Computed values

Compound	System	Functional	Remark	Result
amorphous indium zinc oxide with an atomic In:Zn ratio of 5:1	In atom (bonded to 6 O; 3.65 Å from the defect) at interstitial H (charge -1; as H on metal; nearest metals In at 1.8 Å, In at 1.9 Å, In at 3.0 Å, In at 3.5 Å and Zn at 3.6 Å)	r²SCAN	such values missed their lab check, which had only other elements; a learned potential made the glass; usually not the lowest form at this charge	indium-115 quadrupolar coupling C_Q -217 MHz; electric field gradient asymmetry parameter 0.09
Si₂H₆ on fluorinated anatase-phase TiO₂(101) with terminal and bridging F densities of 5.2 and 5.2 nm⁻²	molecular adsorbate, areal density 0.86 nm⁻²	ωB97M-V//r2SCAN+rVV10	not checked against measurements; at best metastable, as a reacted form is lower in r2SCAN+rVV10	adsorption energy (negative if bound) -0.31 eV